Calculated properties

monoclinic Bi<sub>4</sub>MgO<sub>9</sub> in P2/c, no. 13 was studied in r²SCAN, where its average volume of bismuth atoms by Bader partitioning equals 16.2 Å3, its average volume of magnesium atoms by Bader partitioning equals 5.3 Å3 and its average volume of oxygen atoms by Bader partitioning equals 14.3 Å3.
orthorhombic Hf<sub>2</sub>Ni<sub>3</sub>Si<sub>4</sub> in Cmce, no. 64 was studied in r²SCAN, where its absorption cross section per unit volume of a small sphere in water from 400 to 700 nm equals 13 μm²/μm³ and its absorption cross section per unit volume of a small sphere in water from 700 to 1350 nm equals 4.8 μm²/μm³.
Within r²SCAN, rhombohedral Ca<sub>2</sub>RhCu<sub>3</sub> in R-3m, no. 166 is found to have an average volume of calcium atoms by Bader partitioning of 13.2 Å3, an average volume of rhodium atoms by Bader partitioning of 23.2 Å3 and an average volume of copper atoms by Bader partitioning of 17.1 Å3.
orthorhombic Rb<sub>5</sub>KAu<sub>6</sub> in Immm, no. 71 was studied in r²SCAN, where its V/N equals 33.6 Å^3/atom.
Within r2SCAN+rVV10, rhombohedral NbSeS in R3m, no. 160 is found to have a principal component of the electric field gradient at the niobium site of -7.38 ×10²¹ V/m², an EFG asymmetry parameter η at the Nb site of 0.09, a magnitude of the Nb quadrupole coupling constant of 57.1 MHz, a Nb NQR frequency ν<sub>NQR</sub> (highest line) of 9.51 MHz, a principal component of the electric field gradient at the selenium site of -8.08 ×10²¹ V/m² and an EFG asymmetry parameter η at the Se site of 0.07.
Within r2SCAN+U, CoGa2TeO8 in Cmmm is found to have a calculated smallest valence-to-conduction band separation at the same k-point of 1.10 eV and a calculated E<sub>gap</sub> with SO coupling of 1.07 eV.
tetragonal Pt<sub>4</sub>AuZn<sub>5</sub> in P4/mmm, no. 123 was studied in r²SCAN, where its DOS at the Fermi level (SOC included) equals 0.23 per eV per atom.
monoclinic Mg<sub>2</sub>RuSi<sub>2</sub> in C2/m, no. 12 was studied in r²SCAN, where its dip position in the reflection spectrum equals 490 nm and its reflectance at the dip equals 44 %.
La4YMg in P4/mmm was studied in r²SCAN, where its worst-axis resistivity scaling figure of merit ρ<sub>0</sub> × λ equals 33.2 ×10⁻¹⁶ Ω m² and its transport spin polarisation equals 22 %.
Within r²SCAN, AcCrOSe2 in C2/m is found to have a DOS at the Fermi level (SOC included) of 0.08 per eV per atom.
Within r²SCAN, orthorhombic Nb<sub>5</sub>VRu<sub>6</sub> in Immm, no. 71 is found to have a 450 nm reflectance of 61 %, a 550 nm reflectance of 62 %, a 633 nm reflectance of 61 % and a 650 nm reflectance of 61 %.
Within r²SCAN, Cu2AsS4 in I-42m is found to have a bulk modulus B of 44 GPa.
monoclinic BaSr<sub>4</sub>Ag in P2<sub>1</sub>/m, no. 11 was studied in r²SCAN, where its average volume of barium atoms by Bader partitioning equals 54.1 Å3, its average volume of strontium atoms by Bader partitioning equals 47.8 Å3 and its average volume of silver atoms by Bader partitioning equals 62.8 Å3.
monoclinic ScTaNb<sub>2</sub>C<sub>4</sub> in P2/m, no. 10 was studied in r²SCAN, where its scandium 3d occupation number per atom equals 1.9, its tantalum 5d occupation number per atom equals 3.6, its niobium 4d occupation number per atom equals 3.8, its carbon 2p occupation number per atom equals 3.3 and its carbon 2p band centre (filled states only, Fermi level at zero) equals -3.92 eV.
Within r²SCAN, triclinic K<sub>6</sub>RhF<sub>12</sub> in P-1, no. 2 is found to have a potassium 3p occupation number per atom of 6.0, an occupied K 3p band centre relative to the VBM of -10.55 eV, a rhodium 4d occupation number per atom of 6.6, an occupied Rh 4d band centre relative to the VBM of -3.21 eV, a fluorine 2p occupation number per atom of 5.6 and an occupied F 2p band centre relative to the VBM of -2.61 eV.
Within r²SCAN, tetragonal Ta<sub>2</sub>Ru<sub>5</sub>SnB<sub>2</sub> in P4/mbm, no. 127 is found to have a real part of the dielectric function at 633 nm of 19 and an optical dielectric constant (imaginary part, 633 nm) of 25.
Within r²SCAN, tetragonal Mg<sub>2</sub>WRh<sub>3</sub> in P4/mmm, no. 123 is found to have a shortest Mg–Rh distance of 2.65 angstrom and a shortest W–Rh distance of 2.69 angstrom.
Rb3RhO3 in Cmcm was studied in r²SCAN, where its energy above the convex hull equals 0.0 meV per atom, its E<sub>coh</sub> per atom equals 3.54 eV/atom and its crystallographic density D<sub>x</sub> equals 4.38 g cm⁻³.
Within r²SCAN, perovskite strontium niobium oxynitride is found to have an energy above the convex hull of 59 meV per atom, an E<sub>coh</sub> per atom of 6.23 eV/atom and a crystallographic density D<sub>x</sub> of 5.79 g cm⁻³.
Within r2SCAN+rVV10, trigonal Y<sub>3</sub>As<sub>2</sub>Te in P-3m1, no. 164 is found to have a tellurium 5s band centre (filled states only, Fermi level at zero) of -12.51 eV, a tellurium 5p occupation number per atom of 4.6 and a tellurium 5p band centre (filled states only, Fermi level at zero) of -4.13 eV.
Within r²SCAN, rhombohedral Sc<sub>3</sub>HfRu<sub>4</sub> in R-3m, no. 166 is found to have a color coordinate L* of 72, a colour parameter a* of -7, a b* (CIELAB color) of 3 and a chroma in the CIE L*a*b* colour space of 7.
Within r²SCAN, LiGaSi<sub>2</sub>O<sub>6</sub> clinopyroxene in C2/c, no. 15 is found to have a calculated smallest valence-to-conduction band separation at the same k-point of 5.53 eV.
monoclinic Na<sub>3</sub>Np<sub>2</sub>VN<sub>6</sub> in C2/m, no. 12 was studied in r²SCAN, where its average Bader charge of Na equals 0.84 e, its average Bader charge of Np equals 2.28 e, its average Bader charge of V equals 1.80 e and its average Bader charge of N equals -1.48 e.
monoclinic Sc<sub>2</sub>Mo in C2/m, no. 12 was studied in r²SCAN, where its average Bader charge of Sc equals 0.89 e and its average Bader charge of Mo equals -1.79 e.